compound & symmetry & system & functional & remark & CBM depth below vacuum [eV] \\
\hline
ordered In$_{0.5}$Ga$_{0.25}$Al$_{0.25}$N & Cm, No. 8 & (010) facet, film thickness 5.0 Å & BLYP & - & 4.25 \\
aluminum antimonide (AlSb) & - & (110) film, ca. 9 Å thick, outermost antimony exchanged for arsenic & r2SCAN meta-GGA & - & 4.07 \\
hafnium diselenide (HfSe$_2$) & - & sheet & DFT-LDA & - & 5.32 \\
lithium chloride (LiCl) & - & (10-10) film, with a thickness of about 14 Å & revPBE+D3(BJ) & - & 1.10 \\
ordered AlP$_{0.2}$As$_{0.8}$ & R3m, No. 160 & (11-20) facet, film thickness 8.0 Å & MS2 & - & 4.22 \\
zinc silicon nitride (ZnSiN$_2$) & R3m, No. 160 & (11-20) facet, film thickness 9.2 Å & HSE03 & - & 3.91 \\
BeZn$_2$S$_2$Se & Imm2, No. 44 & (010) facet, film thickness 22.2 Å & DFT (PBE) & - & 3.21 \\
ordered MoTe$_{1.25}$Se$_{0.75}$ & - & sheet & HSE06 hybrid DFT & doubtful & 3.76 \\